First-principles data

r2SCAN+rVV10 gives CsLiMoO4 in I-4 a ΔH<sub>f</sub> of -2.34 eV per atom. DFT (r2SCAN) gives InTlRh<sub>3</sub>Se<sub>2</sub> in R-3m, No. 166 a ΔH<sub>f</sub> of -0.41 eV per atom. DFT (r2SCAN) gives Cu<sub>9</sub>Li<sub>4</sub>K<sub>2</sub>Si<sub>5</sub> in P4/nmm, No. 129 a ΔH<sub>f</sub> of -0.15 eV per atom. DFT (r2SCAN) gives lithium perrhenate (LiReO<sub>4</sub>) in I4<sub>1</sub>/a, No. 88 a ΔH<sub>f</sub> of -1.93 eV per atom. Measurements on LiReO4 (phase not stated) find a formation enthalpy of -1060.4 kJ/mol (298.15 K). DFT (r2SCAN) gives NaLaGe2Se4 in Cm a ΔH<sub>f</sub> of -1.09 eV per atom. DFT (r2SCAN) gives Nb<sub>2</sub>ScAs in Cmcm, No. 63 a ΔH<sub>f</sub> of -0.75 eV per atom. HSE06+D3 predicts that ordered W<sub>0.5</sub>Mo<sub>0.5</sub>Se<sub>2</sub> in P-6m2, No. 187 has a ΔH<sub>f</sub> of -0.70 eV per atom. r2SCAN+rVV10 gives TlCsTe<sub>3</sub> in Pmmn, No. 59 a ΔH<sub>f</sub> of -0.56 eV per atom. DFT (r2SCAN) gives SnMgLi<sub>2</sub>Te<sub>4</sub> in I-4, No. 82 a ΔH<sub>f</sub> of -0.80 eV per atom. DFT (r2SCAN) predicts that TlSrPOS3 in Pnma has a ΔH<sub>f</sub> of -1.42 eV per atom. DFT (r2SCAN) gives CaCs<sub>2</sub>F<sub>4</sub> in I4/mmm, No. 139 a ΔH<sub>f</sub> of -3.49 eV per atom. hybrid DFT (HSE06) gives lithium thioantimonite (Li<sub>3</sub>SbS<sub>3</sub>) in R3m, No. 160 a ΔH<sub>f</sub> of -1.01 eV per atom. DFT (r2SCAN) gives LiNaSb<sub>2</sub>O<sub>6</sub> in R3, No. 146 a ΔH<sub>f</sub> of -1.76 eV per atom. DFT (r2SCAN) gives MgK<sub>2</sub>GeF<sub>6</sub> in Fm-3m, No. 225 a ΔH<sub>f</sub> of -2.98 eV per atom. DFT (PBEsol) predicts that VCu<sub>2</sub>LiS<sub>4</sub> in P-42m, No. 111 has a ΔH<sub>f</sub> of -0.77 eV per atom. DFT (PBEsol) gives ThYP<sub>2</sub> in P4/mmm, No. 123 a ΔH<sub>f</sub> of -1.62 eV per atom. r2SCAN+rVV10 predicts that IrSbS in Pmn2<sub>1</sub>, No. 31 has a ΔH<sub>f</sub> of -0.56 eV per atom. DFT (r2SCAN) gives NaLiB<sub>2</sub>F<sub>8</sub> in I-4m2, No. 119 a ΔH<sub>f</sub> of -3.15 eV per atom. DFT (r2SCAN) predicts that ferroelectric LiTaO3 in R3c has a ΔH<sub>f</sub> of -2.95 eV per atom. Experiment gives it a formation enthalpy of -1419.2 kJ/mol (hexagonal, 298 K). hybrid DFT (HSE06) gives AuLi<sub>3</sub>S<sub>2</sub> in Ibam, No. 72 a ΔH<sub>f</sub> of -1.14 eV per atom. rev-vdW-DF2 predicts that NaBBr4 in Cmcm has a ΔH<sub>f</sub> of -0.80 eV per atom. rev-vdW-DF2 predicts that BaNaRbH<sub>4</sub> in I4mm, No. 107 has a ΔH<sub>f</sub> of -0.39 eV per atom. DFT (r2SCAN) gives Sc<sub>3</sub>SiS<sub>2</sub> in Immm, No. 71 a ΔH<sub>f</sub> of -1.71 eV per atom. DFT (r2SCAN) predicts that Zr<sub>6</sub>N in P-31m, No. 162 has a ΔH<sub>f</sub> of -0.57 eV per atom. DFT (PBEsol) gives Ir<sub>3</sub>CaB<sub>4</sub> in P6<sub>3</sub>/m, No. 176 a ΔH<sub>f</sub> of -0.39 eV per atom. rev-vdW-DF2 predicts that RbSrCl3 in Pm-3m has a ΔH<sub>f</sub> of -2.41 eV per atom. r2SCAN+rVV10 predicts that Ga<sub>2</sub>Ba<sub>2</sub>I in P6<sub>3</sub>/mmc, No. 194 has a ΔH<sub>f</sub> of -1.08 eV per atom. r2SCAN+rVV10 gives AgLiBr<sub>2</sub> in P-4m2, No. 115 a ΔH<sub>f</sub> of -1.04 eV per atom. DFT (r2SCAN) predicts that CuKOF<sub>2</sub> in P4/mmm, No. 123 has a ΔH<sub>f</sub> of -1.74 eV per atom. DFT (r2SCAN) predicts that CdKAs<sub>3</sub>O<sub>6</sub> in R3, No. 146 has a ΔH<sub>f</sub> of -1.31 eV per atom. r2SCAN+rVV10 gives rubidium monophosphide (RbP) in P2<sub>1</sub>2<sub>1</sub>2<sub>1</sub>, No. 19 a ΔH<sub>f</sub> of -0.54 eV per atom. hybrid DFT (HSE06) predicts that Ti2PoO6 in P-31m has a ΔH<sub>f</sub> of -2.43 eV per atom.